DFT results

Formula, Symmetry, Case, Theory, Remark, Result
α-cristobalite SiO2(101) surface with 4.9 single silanol groups per nm², -, "surface O atom (bonded to H, and to Si of the adsorbate; accepting an H bond from O, donating an H bond to O; 0.9 Å above the adsorbate-free surface's top heavy atom) beside reacted SiF2 (turned into F2HOSi (with OH from the slab, on Si)), areal coverage of 0.61 per square nanometer", r2SCAN on r2SCAN+rVV10 geometries, other products may be lower, "ground-state Bader charge of O -1.48 e; QTAIM charge of O in the presence of the core hole, including the hole's charge -0.87 e"
monoclinic HfO2, P21/c, "Mo on Hf's site, charge +2", DFT (r2SCAN), -, "net atomic charge from Bader analysis for one O atom 1.8 Å from the center of the defect -1.09 e; net atomic charge from Bader analysis for one O atom 1.9 Å from the center of the defect -1.11 e; avg. Bader charge (3 O sites, 2.0 Å from defect center) -1.21 e; net atomic charge from Bader analysis for one O atom 2.2 Å from the center of the defect -1.27 e; net atomic charge from Bader analysis for one O atom 2.3 Å from the center of the defect -1.30 e; net atomic charge from Bader analysis for one Hf atom 3.3 Å from the center of the defect 2.66 e"
hydroxylated α-Al2O3(0001) slab carrying 15.3 bridging OH groups per square nanometer of surface, -, "surface O atom (bonded to 2 Al, and to Zr of the adsorbate; accepting an H bond from O; level with the adsorbate-free surface's top heavy atom) beside the adsorbed product of the step O-H* + ZrCp(NMe2)3 → O-Zr(C5H5)(NMe2)2* + HNMe2, areal coverage of 0.73 per square nanometer", r2SCAN on r2SCAN+rVV10 geometries, the product may have lower forms, "ground-state Bader charge of O -1.50 e; QTAIM charge of O in the presence of the core hole, including the hole's charge -0.89 e"